Simulation summary

crystal, symmetry, case, method, remark, result
bare rutile TiO2(110), -, "O atom (in ClMoO2; bonded to Mo, and to Ti of the surface) of reacted MoO2Cl2 (split into ClMoO2 (on O and Ti) and Cl (on Ti)), coverage 0.87 per nm²", r²SCAN on r²SCAN+rVV10 geometries, other products may be lower, "ground-state q_Bader(O) -0.96 e; Bader charge on O in the core-hole state, including the charge of the hole -0.63 e; number of electrons gained by the adsorbate on core-hole formation from Bader analysis, which overestimates the charge transfer 0.31"
hydroxylated α-Al2O3(0001) surface with 15.3 bridging OH groups per nm², -, "O atom (in a molecule with no bond to the surface; bonded to H and C; donating an H bond to O) of intact adsorbed EtCOOH, adsorbed at an areal density of 0.73/nm²", r²SCAN on r²SCAN+rVV10 geometries, -, "ground-state q_Bader(O) -1.29 e; Bader charge on O in the core-hole state, including the charge of the hole -0.74 e; number of electrons gained by the adsorbate on core-hole formation from Bader analysis, which overestimates the charge transfer 0.12"
baddeleyite (ZrO2), -, "C replacing O neighboring Y replacing Zr, net charge +3, at the O lattice position having 3 Zr atoms 2.05 to 2.16 Å away", DFT-r2SCAN, -, q_Bader(O) for one atom 3.0 Å from the defect center -1.36 e; q_Bader(O) for one atom 3.1 Å from the defect center -1.36 e; q_Bader(O) for one atom 3.3 Å from the defect center -1.33 e; q_Bader(O) averaged over 2 atoms 3.4 Å from the defect center -1.30 e; q_Bader(Zr) for one atom 3.4 Å from the defect center 2.62 e; q_Bader(O) for one atom 3.5 Å from the defect center -1.31 e
MgO, #225, "Al replacing Mg neighboring a Mg vacancy, charge -1, atom: O with 5 Mg at 1.98 to 2.05 Å, 2.2 Å from the defect", DFT-r2SCAN, -, O Bader charge q (ground state) -1.64 e; Bader charge difference Δq of O (defective minus pristine crystal) 0.03 e
bare hexagonal La2O3(0001) surface, -, "surface O atom (bonded to 3 La, and to Si of the adsorbate; 0.6 Å above the adsorbate-free surface's top heavy atom) beside reacted SiCl4 (split into Cl3Si (on La and O) and Cl (on La)), adsorbed at an areal density of 0.83/nm²", r²SCAN on r²SCAN+rVV10 geometries, other products may be lower, ground-state q_Bader(O) -1.57 e
bare monoclinic HfO2(001), -, "surface O atom (bonded to 2 Hf, and to Zr of the adsorbate; 0.2 Å above the adsorbate-free surface's top heavy atom) beside intact adsorbed ZrCl4, coverage 0.95 per nm²", r²SCAN on r²SCAN+rVV10 geometries, "the surface is metastable, as it has a lower form; partly dissociated, with a bond stretched by over 18%; a bond of the surface opens", "ground-state q_Bader(O) -1.28 e; Bader charge on O in the core-hole state, including the charge of the hole -0.79 e"
ordered Hf0.5Zr0.5O2, #7, "Y replacing Zr neighboring an interstitial H atom, polar o-phase, (001) planes stacked Hf/Zr/Hf/Zr, q = -2", DFT-r2SCAN, -, q_Bader(O) for one atom 1.9 Å from the defect center -1.34 e; q_Bader(O) for one atom 2.0 Å from the defect center -1.33 e; q_Bader(O) for one atom 2.3 Å from the defect center -1.33 e; q_Bader(O) for one atom 2.5 Å from the defect center -1.32 e; q_Bader(Zr) for one atom 2.6 Å from the defect center 2.60 e; q_Bader(Hf) for one atom 2.6 Å from the defect center 2.59 e
cubic Sc2O3, Ia-3, "Al on Sc's site next to F on O's site, charge +1, on the Sc site with 6 O at 2.12 Å", DFT-r2SCAN, -, q_Bader(O) for one atom 3.3 Å from the defect center -1.39 e; q_Bader(O) averaged over 2 atoms 3.5 Å from the defect center -1.38 e; q_Bader(Sc) averaged over 2 atoms 4.0 Å from the defect center 2.07 e; q_Bader(O) for one atom 4.1 Å from the defect center -1.37 e; q_Bader(O) for one atom 4.6 Å from the defect center -1.37 e; q_Bader(O) for one atom 4.9 Å from the defect center -1.37 e
OH-terminated α-cristobalite SiO2(101) bearing 4.9 single Si–OH groups per square nanometer, -, "surface O atom (bonded to Si, and to Mo of the adsorbate; 0.2 Å below the adsorbate-free surface's top heavy atom) beside the adsorbed product of the step O-Mo(NtBu)2(NMe2)* + H2O → O-Mo(NtBu)(NHtBu)(NMe2)(OH)* (earlier: Mo(NtBu)2(NMe2)2 binds at O-H and loses NMe2 as HNMe2), adsorbed at an areal density of 0.61/nm²", r²SCAN on r²SCAN+rVV10 geometries, the product may have lower forms, "ground-state q_Bader(O) -1.43 e; Bader charge on O in the core-hole state, including the charge of the hole -0.85 e"
monoclinic Ga2O3, -, "Ca replacing Ga neighboring an O vacancy, charge -1, on the O site with 3 Ga at 1.84 to 1.94 Å and the Ga site with 6 O at 1.94 to 2.07 Å, atom: O with 2 Ga at 1.80 to 1.90 Å and 1 Ca at 2.20 Å, 2.2 Å from the defect", DFT-r2SCAN, the vacancy's electrons may be shared out unevenly, O Bader charge q (ground state) -1.32 e; Bader charge difference Δq of O (defective minus pristine crystal) -0.02 e
bare wurtzite ZnO(10-10), -, "surface O atom (bonded to H and 3 Zn; level with the adsorbate-free surface's top heavy atom) beside the adsorbed product of the step MeOH → OMe* + H* (MeOH dissociates at a bond to H), coverage 0.75 per nm²", r²SCAN on r²SCAN+rVV10 geometries, the product may have lower forms, "ground-state q_Bader(O) -1.30 e; Bader charge on O in the core-hole state, including the charge of the hole -0.85 e"
TiN(001)/a-HfO2/TiN(001) stack, -, O atom (bonded to 2 Hf at 1.92 to 2.01 Å with an angle of 130°; 2.6 Å from the defect's centre; 4.2 Å into the amorphous HfO2 from the electrode's outer plane) at F on O's site (2.0 Å into the amorphous HfO2 from the electrode's outer plane) in a stack, DFT-r2SCAN, "one small model of the interface; the stack has a lower, rebuilt form", q_Bader(O) in the ground state -1.29 e; number of electrons gained by the core-ionized atom in bands within ~1 eV of EF 0.00